RPBE on r2SCAN geometries predicts that Al substituted at the Hf position in non-crystalline Hf₄₁Si₁₁N₄₈ (mean across local environments, one per site) (remark: not checked against measurements; a learned potential made the glass; some hops differ from the host atom's; some hops end in hardly any well; sites were chosen for an easy hop of the host's atom) has an activation energy of the vacancy hop relative to Hf's own (barrier difference less binding) of -0.93 eV.